{"formula": "intergranular diffusion of Bi along the Σ5 (210)[001] symmetrical tilt boundary in fcc Ir", "xc": "GGA-PBEsol", "remark": "the same calculation in r2SCAN missed its lab check", "segregation energy from its most stable site in bulk Ir (negative if bound) [eV]": -2.46}